Computed values

We ran HSEsol on Si on the B site in a sheet of boron nitride (BN) (25% Si) (remark: doubtful) and found that its electron affinity is 3.25 eV.